First-principles data

trigonal HfPtSSe3 (P3m1) | SCAN | calculated minimum direct band gap 1.272 eV
SnAgGe (F-43m) | HSE12s | calculated bandgap 0.00 eV
orthorhombic MnAu5 (Cmmm) | r2SCAN | mean density of states in a window of roughly ±0.2 eV centred on EF 0.335 states/eV per atom | near-EF spin polarization -18.38 % | largest local magnetic moment (spin contribution) 4.450 μB
MoPd3 (P63/mmc) | HSE12s | mean density of states in a window of roughly ±0.2 eV centred on EF 0.644 states/eV per atom | Hill-averaged shear modulus GH 79.92 GPa | E_Hill 214.9 GPa | elastic stiffness coefficient c11 356.2 GPa | elastic stiffness coefficient c12 209.3 GPa | elastic stiffness coefficient c13 137.4 GPa